Simulation summary

monoclinic CaTlInBr3Cl (Cm) by LDA (remark: doubtful: it includes the strain energy of another functional's geometry) => ΔE_mix vs. Cm CaTlInBr4 and Cm CaTlInCl4 7.265 meV per atom